First-principles data

Q: What does r²SCAN+rVV10//rev-vdW-DF2 give for the reaction Ru(acac)2* + O* → Ru(acac)* + CH3C(O)2CHC(CH3)O* on Ru(0001) (acac: acetylacetonate) (remark: the same calculation in rev-vdW-DF2 missed its lab check; only an estimate, as no saddle converged)?
A: The reaction barrier referenced to the separately adsorbed reactants is 3.27 eV.

Task: estimate the r²SCAN+rVV10//rev-vdW-DF2 result for cyclo[CH(O)CHCHCHCHCH]* + O* → cyclo[CCH(O)CHCHCHCH]* + OH* on Mo(111) (remark: the same calculation in rev-vdW-DF2 missed its lab check).
Answer: reaction barrier referenced to the separately adsorbed reactants 1.64 eV